PBE+D3(BJ) predicts that trigonal Pt4SeS7 (P3m1) (remark: doubtful: it relaxed to a cell whose proportions differ from the given one's by over 8%) has a G_H of 47.31 GPa, an E_VRH of 113.2 GPa, an elastic stiffness c11 of 222.7 GPa, an elastic stiffness c12 of 65.61 GPa, an elastic stiffness c13 of 33.57 GPa and an elastic stiffness c33 of 41.14 GPa.